Computed values

* Fe<sub>3</sub>Co<sub>5</sub>B<sub>4</sub> (iron cobalt boride) [Amm2, #38], +3% uniaxial strain along [010], other dimensions held: DFT (PBE) (remark: doubtful) strain energy per atom 7.851 meV atom⁻¹